Calculated properties

pristine rutile GeO2(110), surface Ge atom (bonded to 5 O; 1.5 Å below the surface's top heavy atom; one of 6 alike)
functional: PBEsol ΔSCF on r2SCAN+rVV10 geometries
remark: its lab check passed, but had no case like this; a 3p hole stands in for the 3d one; less sure, as electrons probably drifted into a level that the hole pulls down
Ge 3d5/2 core ionization energy (vacuum-level reference, calibrated using one measured peak): 38.89 eV
binding energy offset of the germanium 3d5/2 photoemission peak from the substrate's own peak: 0.65 eV

H-terminated Si0.5Ge0.5(100)-(2×1) (one H per dimer atom), surface Ge atom (bonded to H and 2 Ge, and to Hf of the adsorbate; 0.2 Å above the adsorbate-free surface's top heavy atom) beside reacted Hf(OMe)4 (inserted into a surface Ge-Si bond), surface coverage 0.82 nm⁻²
functional: PBEsol ΔSCF on r2SCAN+rVV10 geometries
remark: its lab check passed, but had no case like this; one random arrangement of the alloy; a 3p hole stands in for the 3d one; other products may be lower
EB(Ge 3d5/2) (adsorbate-free surface E_vac = 0, calibrated to one experimental line): 33.31 eV
binding energy offset of the germanium 3d5/2 photoemission peak from the substrate's own peak: -0.37 eV

Ge(110) surface with each outermost Ge atom capped by one H atom, surface Ge atom (bonded to 4 Ge; 2.0 Å below the surface's top heavy atom; one of 12 alike)
functional: PBEsol ΔSCF on r2SCAN+rVV10 geometries
remark: a 3p hole stands in for the 3d one
Ge 3d5/2 core ionization energy (vacuum-level reference, calibrated using one measured peak): 33.75 eV
binding energy offset of the germanium 3d5/2 photoemission peak from the substrate's own peak: 0.04 eV

gaseous bis(bis(trimethylsilyl)amido)germanium (Ge(hmds)2), Ge atom (bonded to 2 N), isolated molecule
functional: PBEsol ΔSCF on r2SCAN+rVV10 geometries
remark: a 3p hole stands in for the 3d one
Ge 3d5/2 core ionization energy (vacuum-level reference, calibrated using one measured peak): 35.56 eV
Ge 3d5/2 CLS relative to Ge coordinated to 4 H in an isolated GeH4 molecule: -1.29 eV

α-cristobalite SiO2(101) with 4.9 single silanols per nm², Ge atom (in GeH2; bonded to 2 H, and to O and Si of the surface) of reacted GeH2 (turned into GeH3O (with OH from the slab, on Si)), coverage 0.61 per nm²
functional: PBEsol ΔSCF on r2SCAN+rVV10 geometries
remark: its lab check passed, but had no case like this; a 3p hole stands in for the 3d one; other products may be lower
EB(Ge 3d5/2) (adsorbate-free surface E_vac = 0, calibrated to one experimental line): 36.34 eV

gaseous bis(1-dimethylamino-2-methyl-2-propoxo)germanium (Ge(dmamp)2), Ge atom (bonded to 2 O and N), isolated molecule
functional: r2SCAN ΔSCF on r2SCAN+rVV10 geometries
remark: a 3p hole stands in for the 3d one
Ge 3d5/2 core ionization energy (vacuum-level reference, calibrated using one measured peak): 34.71 eV
Ge 3d5/2 CLS relative to Ge coordinated to 4 H in an isolated GeH4 molecule: -2.14 eV
initial-state part of BE(Ge 3d5/2) − BE(3d5/2 of Ge bonded to 4 H in GeH4 gas): -1.28 eV
final-state term of ΔBE(Ge 3d5/2) vs. gas-phase GeH4 (reference Ge bonded to 4 H): -0.86 eV